First-principles data

| formula | case | theory | Hirshfeld charge q(Rh) in the first product [e] | new Br–H bond length in the second product [Å] | Mayer bond order between the newly bonded Br and H atoms in the second product | Hirshfeld charge on Br in the second product [e] |
|---|---|---|---|---|---|---|
| Rh(Me-amd)(CO)2 + Br → Rh(CH3NC(CH2)NCH3)(CO)2 + HBr in the gas phase | Me-amd: N,N'-dimethylacetamidinate | ωB97X-D3(BJ) | 0.22 | 1.42 | 0.99 | -0.10 |